a single Nb adatom on monolayer MoSe2 / r2SCAN+rVV10 (remark: this method missed its lab check on barriers) / hopping diffusion barrier in the easiest direction 0.580 eV
bare bixbyite Y2O3(111), C atom (in C2H5S; bonded to 3 H and C) of reacted EtSH (split into C2H5S (on Y) and H (on O)), coverage 0.52 per nm² / HSE06 ΔSCF on r2SCAN+rVV10 geometries (remark: not checked against measurements; other products may be lower) / core-level C 1s binding-energy shift (relative to C bonded to 3 H and C in gaseous EtSH) -1.11 eV
(101) surface of α-cristobalite SiO2 with a single-silanol density of 4.9 nm⁻², O atom (in C3H11AlNO3; bonded to 2 O) of the adsorbed product of the step O-AlH2(NMe3)* + O3 → O-AlH(NMe3)(OOOH)* (earlier: AlH3(NMe3) binds at O-H and loses H as H2), adsorbed at an areal density of 0.61/nm² / r2SCAN ΔSCF on r2SCAN+rVV10 geometries (remark: not checked against measurements; the product may have lower forms) / initial-state part of the O 1s shift (relative to O bonded to 2 O in gaseous O3) -3.83 eV
pristine (111) facet of Ag, ordered monolayer of the carboxylic acid C3H6O2 (R-COOH → RCOO* + ½ H2, R = ethyl), surface density 5.56 molecules per nm², 2 in each cell / r2SCAN+rVV10 on rev-vdW-DF2 geometries (remark: not checked against measurements) / reaction energy per molecule (from the uncoated surface and the gas, negative if favourable) -0.63 eV / work function of the uncoated surface 4.53 eV
the sublimation 1/2 Ga2(CH2SiMe3)4(OiPr)2(s) → GaC11H29OSi2(g) (CH2SiMe3 has SMILES C[Si](C)(C)[CH2-]), molecular crystal, space group P-1, 2 formula units per primitive cell, hypothetical packing copied from the In analogue / r2SCAN-D4//rev-vdW-DF2 (remark: the same calculation in rev-vdW-DF2 missed its lab check on differences between like compounds) / static sublimation energy (no vibrations) 161.8 kJ/mol / sublimation enthalpy at 298 K (estimated as the static energy minus 2RT) 156.8 kJ/mol
surface-fluorinated α-Al2O3(0001), 10.2 F nm⁻², reaction Al* + F* + CF3COOH(g) → Al(CF3COO)* + HF(g) at a top Al atom (originally bonded to 3 F and 3 O), for a reconstructed variant of the surface, lateral cell area 1.37 nm² / HSE06-D3(BJ)//r2SCAN+rVV10 (remark: not checked against measurements; the surface has many rebuilt forms, and lower ones may exist) / reaction energy of the ligand's uptake -1.06 eV
reaction cyclo[C(CCH2)CCHCHCH]* → cyclo[CCCHCHCH]* + CH2C* on Co/Si-terminated CoSi2(110) / rev-vdW-DF2 (remark: this method missed its lab check; the barrier may be too low, as DFT didn't follow the whole path) / activation barrier from the adsorbed reactant 1.80 eV
β-Si3N4(0001) terminated with 6.0 NH2 and 6.0 NH per nm², at an adsorbed HF coverage of 1.3 per nm², reaction HF(g) → HF(surface, split or whole), surface area of 1.50 nm² per cell / RPBE//r2SCAN+rVV10 (remark: not checked against measurements) / mean reaction energy (from zero up to this coverage) -1.23 eV / mean reaction energy (from 0.7 per nm² up to this coverage) -1.33 eV